We ran DFT-r2SCAN on Cr3 Lu1 Mg2 S8 (R3̄m) and found that its centroid of the occupied S 3p PDOS (E_VBM = 0) is -2.45 eV.

We ran DFT-r2SCAN on Cu3 In1 S4 (I4̄2m) and found that its unscreened intraband plasma energy is 3.60 eV, its lowest unscreened intraband plasma energy over electric-field directions is 3.46 eV, its lowest plasmon energy is 1.90 eV, its energy width of the transparent range above the plasmon is 0.50 eV, its solar absorptance αs (opaque) is 53 % and its visible transmittance T_vis at a film thickness of 10 nm is 91 %.

When Cu5 Ge1 (Cmmm) is calculated with DFT-r2SCAN, the computed energy band gap is 0.0 eV.

When C₁₀H₈Cl₂N₂OSV (P1̄) is calculated with r2SCAN+rVV10, the average net Bader charge per N atom is -1.36 e, the average net Bader charge per H atom is 0.12 e, the average net Bader charge per V atom is 1.94 e, the average net Bader charge per C atom is 0.18 e, the average net Bader charge per O atom is -0.81 e and the average net Bader charge per S atom is 0.17 e.

When Ag1 Cu2 Pd1 (Fm3̄m) is calculated with DFT-r2SCAN, the interband ε2 at 3 eV is 8.5 and the interband ε2 at 5 eV is 4.3.

When rhodium trifluoride (Pnma) is calculated with DFT-r2SCAN, the K/G is 1.95, the longitudinal elastic wave velocity (vl) is 4.50 km s⁻¹, the shear-wave speed cs is 2.48 km s⁻¹, the Debye sound velocity vD is 2.77 km s⁻¹, the Debye temp. is 359 K and the amorphous limit of the lattice thermal conductivity is 1.0 W/(m K).

When C₁₅H₁₃N₃O₃ (P1̄) is calculated with r2SCAN+rVV10, the volume is 10 A^3/atom.

We ran DFT-r2SCAN on Ag2 Mg1 Zn1 (Fm3̄m) and found that its silver 4d density of states at the Fermi energy per eV per silver atom is 0.030 and its zinc 3d density of states at the Fermi energy per eV per zinc atom is 0.004.